{"formula": "quartz (SiO2)", "sg": "#154", "case": "F_O, net spin 0 μB at charge +1 and 1 μB at charge 0", "xc": "r2SCAN", "remark": "one charge is never the lowest (negative U); one vibration describes it poorly; from an extrapolated curve; such values missed their lab check", "Huang–Rhys factor in charge state 0, starting from the geometry of charge state +1": 87}